Formula  Case  Theory  Remark  Result
w-Al$_{0.583}$Sc$_{0.417}$N with a 180° domain wall on (10$\bar{1}$0)  the zigzag inversion boundary IDB*, one random arrangement of 216 sites  r2SCAN+rVV10  not checked against measurements  domain wall formation energy per unit area 166 mJ/m²; mean DW migration barrier, planar wall, per step 236 mJ/m²
CH3C(CH2)CH2 adsorbed on N/Ti-terminated TiN(100)  -  RPBE//rev-vdW-DF2  the same calculation in rev-vdW-DF2 missed its lab check  energy of formation from CH$_4$(g) and H$_2$(g) 4.24 eV
gaseous PdI  name: palladium monoiodide  ωB97M-V without VV10//ωB97X-D3(BJ)  -  permanent dipole moment (PDM) 4.72 D
α-cristobalite SiO$_2$(101) with a single-silanol density of 4.9 nm⁻²  band of the Hf-O stretch of OH bonded to Hf (one mode per cell) at the reacting site after the step Hf-O-H* + SiH3(NiPr2) → Hf-O-SiH3* + HNiPr2 (earlier: HfCl4 binds at O-H and loses Cl as HCl, then H2O replaces the grafted group's Cl with OH, releasing HCl (three times)), 1.6 nm² cell  DFT (PBEsol)  such values missed their lab check in r2SCAN+rVV10; the product may have lower forms; less sure, as it couples to atoms that were held  ν̃_harm 530 1/cm
amorphous Si3N4 with 4.3 NH2 and 4.3 NH per nm², carrying the product of Mo(C6H6)2 → Mo(C6H6)* + C6H6  reaction Mo(C6H6)* + H2 → Mo(H2)* + C6H6 (with the co-reactant's H-H bond parted), 1.16 nm² cell  optB88-vdW//r2SCAN+rVV10  not checked against measurements; a higher saddle may lie on the way; a lower path may exist; a structure isn't fully relaxed; includes a rearrangement of the surface; its edge-sharing tetrahedra may be unusually reactive; its electronic state is in doubt; one patch of a glass that a learned potential made; the adsorbed molecule has a nearly broken bond; the precursor's own reaction is doubtful; the products lie above the transition state; the saddle may be that of another motion; the slab has a lower form  activation barrier relative to the adsorbed state 1.94 eV
reaction SnH$_2$(CO)(g) + e⁻ → SnH(CO)(g) + H⁻(g)  -  B2GP-PLYP-D3(BJ)//ωB97X-D3(BJ)  not checked against measurements  thermodynamic threshold energy at 0 K 1.95 eV
amorphous HfO2 with 6.7 OH per nm²  reaction C5H13O3Si* + H2 → C5H14O3Si + H* at a full inhibitor layer of trimethoxy(propyl)silane (bound by Si(nPr)(OMe)3 + H* → SiC5H13O2* + CH4O; 2.5 per nm²), 1.19 nm² cell  optB88-vdW//r2SCAN+rVV10  r2SCAN+rVV10 missed its lab check on layers' densities and losses; a higher saddle may lie on the way; an approximate top, which may be no true saddle; an unconfirmed saddle; one patch of a glass that a learned potential made; the reference surface relaxed to a lower form; the saddle may be that of another motion  activation barrier relative to the adsorbed state 1.71 eV; transition-state energy referenced to the reactants at infinite separation 1.64 eV
polar orthorhombic ZrO$_2$ containing Si on 3.12% of cation sites and uncompensated V_O on 3.12% of O sites  stress-free, one quasi-random Zr31SiO62 cell, uniform polarization reversal through the tetragonal structure  DFT-LDA  the same calculation in r2SCAN+rVV10 missed its lab check; real films switch at far lower fields  intrinsic coercive field from max. dE/dP along the path, forward switching 10.7 MV/cm; intrinsic coercive field from max. dE/dP along the path, backward switching 10.1 MV/cm
the reactant complex of the gas-phase protolysis BBr3 + HCOOH → BBr2OCHO + HBr  singlet  PBE0-D3(BJ)//ωB97X-D3(BJ)  not checked against measurements  H$_{rel}$ (298 K, separated reactants as zero) -50.0 kJ/mol
wurtzite aluminium nitride  nitrogen self-interstitial, charge -2, spin 1/2, about Cs symmetry, nucleus: Al with 5 N at 1.92 to 2.06 Å, 1.97 Å from the atom with the most spin  r2SCAN on HSE06 geometries  this charge is never the stable one  integrated spin magnetization in the atom's Voronoi volume 0.017 electrons
free pair of neutral cadmium and tin atoms  lowest electronic state found, relative to the separate atoms  scalar-relativistic CCSD(T)  not checked against measurements  interaction potential at an internuclear distance of 2.6 Å -0.390 eV
shorted SrRuO$_3$(001)/BaTiO$_3$(001)/SrRuO$_3$(001) MFM stack (tetragonal P4mm ferroelectric, SrO electrode termination)  25 cation planes thick, ending in TiO2, cubic perovskite SrRuO3 strained to fit the film, abrupt single-domain model, at the interface that the polarization points away from  r2SCAN+rVV10  not checked against measurements  vertical distance between the outermost film cations and the electrode's surface plane 1.96 Å; interface-plane rumpling on the electrode side 0.09 Å; areal Bader charge density of the nearer half of the electrode 1.72 e/nm²; mean QTAIM charge of the outermost O atoms in the film -1.31 e; height of the film's outermost O atom relative to its last cation plane 0.11 Å
gaseous Ga(OH)2⁺  singlet, cation of: dihydroxogallium  ωB97X-D3(BJ)  -  net atomic charge of gallium in the Hirshfeld scheme 1.09 e; Hirshfeld charge on each OH ligand -0.04 e
GaN (wurtzite), Ca content 16.7% and Ti content 16.7% of cation sites  stress-free, one quasi-random Ga32Ca8Ti8N48 cell, lowest unconstrained path found for polarization reversal in 48 formula units  HSE06 on r2SCAN+rVV10 geometries  -  calculated bandgap (at the transition state) 2.44 eV
parallel bilayer of boron phosphide on WS2 midway between AbA Bc and AbA Ca stacking  sites lettered from the bottom, anions in capitals, strained to a common lattice  rev-vdW-DF2  not checked against measurements; sensitive to the choice of valence shells  energy relative to AbA Bc stacking 27.59 meV per unit cell; distance from the top atomic plane of the lower layer to the bottom atomic plane of the upper layer 3.461 Å
N replacing O, plus added H, near the interface of an amorphous HfO$_2$ layer on amorphous InGa$_3$Zn$_2$O$_8$  6.4 Å into the amorphous InGa3Zn2O8 from interface 1  HSE06 hybrid DFT  one site in one model; the passivant doesn't stay bonded at the defect; includes a wider rearrangement of the stack; its depth differs with its charge; this method missed its lab check  (+2/0) charge transition level above the a-InGa$_3$Zn$_2$O$_8$ VBM 1.21 eV
the gas-phase dissociative electron attachment e⁻ + AsCl3 → AsCl2 + Cl⁻  -  PBE0-D3(BJ)//ωB97X-D3(BJ)  not checked against measurements  thermodynamic threshold energy at 0 K -0.37 eV
bare Cu(111)  reaction [C2H5O]* + Hf(OtBu)4 → OtBu* + [C2H5O]Hf(OtBu)3 (Hf(OtBu)4 = tetrakis(tert-butoxo)hafnium) at a full inhibitor layer of ethanol (bound by EtOH → C2H5O* + ½ H2; 4.7 per nm²), 1.48 nm² cell, gas at 10 Pa  transition-state theory on rev-vdW-DF2//r2SCAN+rVV10  not checked against measurements; a surface atom is drawn up, over an unknown barrier; no saddle was found; the products lie above the transition state; with estimated vibrations  log10(net TOF / s⁻¹) at 150 °C, without competing reactions -12.5; log10(net TOF / s⁻¹) at 250 °C, without competing reactions -9.8; log10(net TOF / s⁻¹) at 350 °C, without competing reactions -8.0
gas-phase dissociative ionization e⁻ + Mo(iPrCp)2 → Mo(iPrCp) + iPrCp⁺ (rearranged) + 2 e⁻  -  ωB97M-V//ωB97X-D3(BJ)  not checked against measurements  thermodynamic threshold energy at 0 K 12.64 eV
gas-phase protolysis Si(CH3)3(N(CH3)2) + HCOOH → Si(CH3)3(OCHO) + HN(CH3)2  -  ωB97X-D3(BJ)  -  entropy of activation at 298 K and 1 bar (singlet pathway, from separated reactants) -196.2 J/(mol K); zero-point energy correction to the activation enthalpy from separated reactants (singlet pathway) 13.0 kJ/mol
C₃≡Si• centre near the nitrided SiO$_2$/4H-SiC interfaces on the polar faces  0.7 Å into the 4H-SiC from interface 1, the Si face, (0001), of 4H-SiC against nitrided SiO2, total charge 0, reaction: Si• + HF → Si-F + H  r2SCAN+rVV10  one path at one site in one model; the products have a lower arrangement; not checked against measurements  E$_{TS}$ − E$_{FS}$ 1.05 eV
electron-attachment-induced fragmentation of vapor-phase IrCl2Br into IrCl2⁻ and neutral Br  -  r2SCAN-D4//ωB97X-D3(BJ)  not checked against measurements  thermodynamic threshold energy at 0 K -0.59 eV
22° asymmetric grain boundary (10 $\bar{9}$ $\bar{1}$ 7)/(5 $\bar{1}$1 6 7) containing O solute atoms in close-packed hexagonal Ru  lowest arrangement found, 6.75 solute atoms per nm²  r2SCAN + Landauer transport  this method missed its lab check on pure metals' clean boundaries  impurity-induced excess boundary resistance (resistance × area) 0.251 fΩ m²; ASR (area-specific resistance) 0.913 fΩ m²; average probability that an electron coming from the (10 $\bar{9}$ $\bar{1}$ 7) grain is reflected 58.7 %; average probability that an electron coming from the (5 $\bar{1}$1 6 7) grain is reflected 59.7 %; area-normalized Landauer conductance 0.6482 ×10¹⁵ S/m²
Chevrel LiMo$_6$S$_8$  r2SCAN structure  LAK  -  Fermi velocity averaged over the Fermi surface 2.20 ×10⁵ m/s